First-principles data

crystal & case & functional & mean net atomic charge (Bader) of added H with 1 F neighbours [e] & mean H-F bond length for added hydrogen bonded to 1 F [Å] \\
\hline
GaN(10$\bar{1}$0) with a 1:1 F:Ga and 1:1 H:N top-layer termination, after HF adsorption of 1.0 nm⁻² & periodic surface cell, 0.99 nm² in area & r²SCAN+rVV10 & 0.76 & 0.946 \\